monoclinic Pt₃As₂ (C2/c, monoclinic) by DFT (r2SCAN) -> DOS at the Fermi level 0.32 per eV per atom
tetragonal Fe₂Zn₃ (I4/mmm, tetragonal) by DFT (r2SCAN) -> incompressibility 124 GPa
orthorhombic BaTh₂ZnP₄ (Cmcm, orthorhombic) by r²SCAN+rVV10 -> mean atomic volume 26.0 Å3/atom
Mg3Zn3In8 (Immm) by DFT (r2SCAN) -> avg. Bader charge (Mg) 1.43 e, avg. Bader charge (Zn) -0.35 e, avg. Bader charge (In) -0.41 e
Cu3Au13 (Amm2) by DFT (r2SCAN) -> number of electrons in occupied 3d states per Cu atom 9.8, mean energy of the filled copper 3d states measured from the Fermi level -2.31 eV, number of electrons in occupied 5d states per Au atom 9.8, mean energy of the filled gold 5d states measured from the Fermi level -4.47 eV
cubic YVF₆ (Fm3̄m, cubic) by r²SCAN+U -> density-of-states mass of conduction electrons 2.9 m₀, conduction band effective density of states N_c at 300 K 1.3e+20 cm⁻³, E(next same-spin CB) − E(lowest CB) 2.07 eV, E_CBM(opposite spin) − E_CBM 1.21 eV, effective mass (holes) 16 m₀, effective hole mass for density of states calculations 15 m₀
tetragonal Sm₂Mo₂O₇ (I4₁/a, tetragonal) by r²SCAN+U -> Mo local moment (4f moments not included) 1.17 μ_B
rhombohedral Sr₃YAl₈ (R3m, rhombohedral) by DFT (r2SCAN) -> bandwidth of hyperbolic dispersion 0.00 eV, mean imaginary dielectric constant ε₂ due to interband transitions at wavelengths of 800 to 2500 nm 38
triclinic Mg₃In₂Ga₂ (P1̄, triclinic) by DFT (r2SCAN) -> bandwidth of hyperbolic dispersion 0.00 eV, mean imaginary dielectric constant ε₂ due to interband transitions at wavelengths of 800 to 2500 nm 72
orthorhombic CaAu₃In₃ (Pmmn, orthorhombic) by DFT (r2SCAN) -> DOS at the Fermi level 0.32 per eV per atom
orthorhombic TiNiP (Pnma, orthorhombic) by DFT (r2SCAN) -> unscreened Drude plasma energy 2.28 eV, lowest unscreened intraband plasma energy over electric-field directions 1.99 eV, α_s (opaque sample) 47 %, visible light transmittance of a 10 nm film 22 %, mean imaginary dielectric constant ε₂ due to interband transitions at wavelengths of 800 to 2500 nm 27
monoclinic C₁₂H₁₄O₄S (P2₁, monoclinic) by r²SCAN+rVV10 -> computed band-gap energy 4.59 eV
rhombohedral LiGeBr₃ (R3c, rhombohedral) by r²SCAN+rVV10 -> nearest-neighbour bond length d(Ge–Br) 2.57 Å, nearest-neighbour bond length d(Li–Br) 2.64 Å
rhombohedral ScInO₃ (R3̄, rhombohedral) by hybrid DFT (HSE06) -> computed smallest direct gap 5.08 eV, computed E_g^SOC 4.88 eV
rhombohedral Cs₂LiAl₃F₁₂ (R3̄m, rhombohedral) by DFT (r2SCAN) -> electron effective mass 0.51 m₀
DyIrIn (P-62m) by DFT (r2SCAN) -> heat of formation -0.83 eV per atom
monoclinic LiGeTaO₅ (P2₁/c, monoclinic) by DFT (r2SCAN) -> single-crystal elastic constant C46 4.4 GPa
hexagonal GeI₂ (P6₃mc, hexagonal) by r²SCAN+rVV10 -> valence-band separation E_v1 − E_v2 0.00 eV
La8InAl2 (Immm) by DFT (r2SCAN) -> bandwidth of hyperbolic dispersion 0.00 eV, mean imaginary dielectric constant ε₂ due to interband transitions at wavelengths of 800 to 2500 nm 50
rhombohedral NaAcSe₂ (R3̄m, rhombohedral) by r²SCAN+rVV10 -> heat of formation -2.00 eV per atom
hexagonal TeO₃ (P6₃22, hexagonal) by DFT (r2SCAN) -> single-crystal elastic constant C11 264 GPa, single-crystal elastic constant C12 86.8 GPa, single-crystal elastic constant C13 104 GPa, single-crystal elastic constant C33 349 GPa, single-crystal elastic constant C44 166 GPa
Ti6SnSb (Pm-3) by DFT (r2SCAN) -> incompressibility 114 GPa
hexagonal Sc₂Fe₃Cu (P6₃/mmc, hexagonal) by DFT (r2SCAN) -> avg. Bader charge (Sc) 1.43 e, avg. Bader charge (Fe) -0.64 e, avg. Bader charge (Cu) -0.93 e
orthorhombic SrSb₂ (Pnma, orthorhombic) by hybrid DFT (HSE06) -> computed E_g^SOC 0.00 eV